Cu3IrY2Ge4 (P-4m2) by r2SCAN → shortest Cu–Ge bond length 2.34 angstrom, shortest Ir–Ge bond length 2.46 angstrom, shortest Y–Ge bond length 3.13 angstrom
Zn6NbTi2 (P6/mmm) by r2SCAN → distance between nearest zinc atoms 2.43 angstrom, shortest Ti–Zn bond length 2.84 angstrom, shortest Nb–Zn bond length 2.85 angstrom